| crystal | theory | remark | thermodynamic threshold energy at 0 K [eV] |
|---|---|---|---|
| gas-phase dissociative ionization e⁻ + SnH2(NMe2)2 → SnH2(NMe2)⁺ + NMe2 + 2 e⁻ | ωB97M-V//ωB97X-D3(BJ) | not checked against measurements | 9.10 |